First-principles data

| compound | space group | case | method | remark | result |
|---|---|---|---|---|---|
| diamond-cubic C | - | interstitial Sn (Sn_i) diffusion, q=+2 | RPA+ on HSE06's orbitals | r2SCAN's barrier changed by -0.55 eV from the smaller supercell to the larger, so it may not be converged in the cell's size; In r2SCAN a form with the displaced host atom further from the guest, or the host further rearranged, lies up to 0.5 eV below the lowest compact form; In earlier runs, with structures that HSE06 relaxed itself, its barrier was 4.29 eV, so r2SCAN's may not suit this or the later methods; HSE06's own value at that k-point differs by 0.38 eV from that with the cell's usual sampling, so the defect's levels disperse or its state differs | E_mig for diffusion in three dimensions 3.96 eV |
| RbLaW2O8 | C2/m | F substitutional on O, on the 4i (0.08, 0, 0.91) site | r²SCAN with HSE06 band edges | - | zero-phonon transition energy for hole capture by the q = 0 defect 4.20 eV; relaxation energy for hole capture in charge state 0 1.02 eV; average vibrational quantum for hole capture by a center of charge 0 71 meV; HR factor S, lower limit (h⁺ capture, charge state 0) 14.4; classical barrier for nonradiative hole capture in charge state 0 2.48 eV; free-to-bound emission peak (radiative hole capture, initial q = 0) 3.18 eV |
| ZnTi(BO3)2 | P2_1/c | Ti vacancy, growth conditions giving the lowest defect formation energy | r²SCAN with HSE06 band edges | - | midgap formation energy 6.54 eV |
| AgPtTeO6 | C2/c | (110) surface, ending in PtO (out of PtTeO2) over half a plane of O, half a plane of O, TeO (out of PtTeO2) and O | r2SCAN | - | Δz of surface O (positive away from the slab center) -0.18 Å; Δz of surface Pt (positive away from the slab center) -0.29 Å |